DFT results

[DFT-PBEsol] CsCl-type MnNi (110), 10.1 Å thick film: work function = 4.72 eV